DFT results

According to transition-state theory on r2SCAN+rVV10 (no better than guessing on published processes), the initial uptake of MoF6 with no inhibitor on bare molybdenum(110) versus amorphous Ta$_{2}$O$_{5}$, OH coverage 4.7 nm⁻² (10 Pa precursor partial pressure) (remark: this method missed its lab check on sticking probabilities; first steps on ideal surfaces, not a film's selectivity; one patch of a glass that a learned potential made; the slab has a lower form; this approach missed its lab check on selectivity; uptake on Mo(110) may be too high) has a log10 of the ratio of the uptake rate on Mo(110) to that on Ta$_{2}$O$_{5}$ at 250 °C of 0.0, a log10 of the ratio of the uptake rate on Mo(110) to that on Ta$_{2}$O$_{5}$ at 400 °C of 0.0 and a log10 of the ratio of the uptake rate on Mo(110) to that on Ta$_{2}$O$_{5}$ at 550 °C of 0.2.